Computed values

Ba2 Ca1 Pt2 (space group P4/mbm) by DFT (r2SCAN) → interband ε2 averaged over 800–2500 nm 20
Cu2 Ga3 Sr1 (space group P6/mmm) by DFT (r2SCAN) → interband ε2 averaged over 800–2500 nm 29
Ba1 Hg1 (space group Pm3̄m) by DFT (r2SCAN) → interband ε2 averaged over 800–2500 nm 22
Pd4 Pt1 Ta1 (space group C2/m) by DFT (r2SCAN) → interband ε2 averaged over 800–2500 nm 47